Task: estimate the r2SCAN+rVV10 result for C8H6N2O in P21/c.
Answer: minimum H–O interatomic distance 0.99 angstrom, minimum C–H interatomic distance 1.08 angstrom, minimum C–N interatomic distance 1.15 angstrom and NN C–C separation 1.39 angstrom

Task: estimate the r2SCAN + SOC result for BaSr2CaSb2O in I4mm.
Answer: r2SCAN E_g w/ SOC 1.04 eV

Task: estimate the DFT (r2SCAN) result for CaLaRh2Al in Imm2 (remark: metallic, and in good metals electrons carry most of the heat).
Answer: ratio of bulk to shear moduli (K/G) 2.78, longitudinal wave speed c_L 4.40 km s⁻¹, shear-wave speed c_s 2.17 km s⁻¹, average elastic wave velocity v_m 2.43 km s⁻¹, Debye temperature θ_D 261 K and glass limit of κ_lat 0.63 W/mK

Task: estimate the r2SCAN+U result for low-temperature ludwigite Fe3O2(BO3).
Answer: hole effective mass along the b axis 1.9 m0

Q: What does r2SCAN + SOC give for BaSrMgAs2 in Cmc21?
A: The split-off energy Δ_so is 0.17 eV, the magnitude of the valence-band spin splitting is 0.00 meV, the coefficient α of the SOC-induced valence-band spin splitting is 0.21 eV Å, the SOC-induced conduction-band spin splitting is 0.00 meV and the coefficient α of the linear-in-k spin splitting in the conduction band is 0.06 eV Å.

Q: What does r2SCAN+rVV10 give for Na2Ti(OH)6 in R-3?
A: The E_above_hull is 21 meV atom⁻¹, the cohesive energy (E_coh) is 4.27 eV per atom and the volumetric mass density is 2.47 g/cm^3.

Q: What does r2SCAN+rVV10 give for RbLiSb2Se4 in Cmcm?
A: The mean Bader effective charge Q_B of Rb is 0.80 e, the mean Bader effective charge Q_B of Li is 0.87 e, the mean Bader effective charge Q_B of Sb is 1.04 e and the mean Bader effective charge Q_B of Se is -0.94 e.

Q: What does DFT (r2SCAN) give for ordered Cs0.5Na1.5U2MoO10 in P-1?
A: The conduction-band effective mass is 47.00 m0.

Task: estimate the DFT (r2SCAN) result for Ti6Au2ON in Fm-3m.
Answer: free-carrier plasma frequency 2.81 eV, root mean square (RMS) electron velocity on the Fermi surface 3.26 ×10⁵ m/s, product of electrical resistivity ρ and carrier mean free path λ 23.1 ×10⁻¹⁶ Ω m² and transport spin polarization P_t -34 %

Q: What does DFT (r2SCAN) give for Hf2ZrCu4Ge4 in Immm?
A: The electronic density of states at the Fermi level N(E_F) is 0.40 per eV per atom.

Task: estimate the DFT (r2SCAN) result for CaLaZnGe in F-43m.
Answer: real part of the relative permittivity at 633 nm 6.4 and ε_2 at 633 nm 14

Q: What does hybrid DFT (HSE06) give for CrTiBr6 in C2/c?
A: The calculated energy gap is 2.14 eV.